Formula, Space group, System, Theory, Remark, Result, measured
palladium gold telluride (Pd6Au3Te), "P21/m, no. 11", -, r2SCAN meta-GGA, -, average volume per atom 16.5 Å3/atom, -
ordered Hg0.2Cd0.8S, "R3m, no. 160", -, DD-r²SCANH with spin-orbit coupling, -, computed band gap 1.84 eV, -
Y6Al3O, Cmc21, (131) surface, r2SCAN meta-GGA, -, surface energy 1.13 J m⁻², -
ordered HgSe0.5S0.5, "P3121, no. 152", -, r²SCAN+rVV10, -, net magnetization 0.00 μ_B/atom, -
ordered Mg0.5Cd0.5S, "P-4m2, no. 115", C on the S site, "the study of a defect (r²SCAN, against HSE06's band edges)", -, ΔEf of the defect at midgap under optimal growth conditions for its formation 5.14 eV, -
tetragonal spinel Mn2TiO4, -, -, r²SCANh, -, formation enthalpy -2.65 eV atom⁻¹, "formation enthalpy = -1750 kJ/mol, or -2.5911 eV/atom (tetragonal, 298 K)"
ZnTaO3, P-1, -, r2SCAN meta-GGA, -, K0 161 GPa, -
BaGe4O9, P321, -, "the study of doping limits (r²SCAN, against HSE06's band edges)", -, n-type doping limit below the conduction band minimum 0.30 eV, -
magnesium rhodium silicide (Mg2RhSi2), "C2/m, no. 12", -, HSE06 hybrid DFT, -, computed band gap 0.00 eV, -
lanthanum gallium telluride (LaGaTe2), "P21/m, no. 11", -, r²SCAN+rVV10, -, formation enthalpy -1.26 eV atom⁻¹, -
Ba3PdBi2 intermetallic, "Pnma, no. 62", -, HSE06 hybrid DFT, -, computed band gap 0.61 eV, -
chromium hafnium zirconium oxide (CrHf14ZrO32), "P1, no. 1", -, r2SCAN meta-GGA, -, computed band gap 1.30 eV, -
zinc indium tin oxide (ZnIn2SnO6), "R3, no. 146", -, r²SCAN+rVV10, -, electron effective mass 0.21 m0, -
orthorhombic perovskite NdVO3, -, -, r²SCAN+U+rVV10, -, formation enthalpy -3.24 eV atom⁻¹, -
MgHf2Pt2, P4/mbm, (100) surface, r2SCAN meta-GGA, -, electron work function 4.22 eV, -
MgZr3Tc2 intermetallic, "P4/mmm, no. 123", -, r2SCAN meta-GGA, -, density 7.02 g cm⁻³; E_hull (compound itself excluded from the hull) -6 meV atom⁻¹; atomisation energy per atom 5.51 eV atom⁻¹; electronic DOS g(EF) 0.64 per eV per atom, -
barium zirconium nitride (Ba4ZrN4), "P-1, no. 2", -, r2SCAN meta-GGA, -, formation enthalpy -1.01 eV atom⁻¹, -
Ba16SbO15, "Fmmm, no. 69", -, r²SCAN0, -, formation enthalpy -2.52 eV atom⁻¹, -
Sr16Y8Ta7SbO48, "I4/m, no. 87", -, r2SCAN meta-GGA, -, average volume per atom 14.1 Å3/atom, -
scandium vanadium oxide (ScV2O6), "P1, no. 1", -, r²SCAN+U, the magnetic order is undecided, net magnetization 0.04 μ_B/atom, -
orthorhombic CaVO3, "Pnma, no. 62", "bands: r2scan, kelvin: 600", "r²SCAN+DMFT on the frontier bands at 600 K, paramagnetic", -, PM-phase bandgap Eg with the frontier bands treated in DMFT 0.0 eV, -
magnesium niobium oxide (Mg3Nb6O11), "P-3m1, no. 164", -, HSE06 hybrid DFT, -, computed band gap 1.23 eV, -
1T-MnSe2, -, (0001) surface, r2SCAN meta-GGA, -, electron work function 5.38 eV, -
CuGePSe, "Pca21, no. 29", (010) surface, r2SCAN meta-GGA, -, surface energy 0.28 J m⁻², -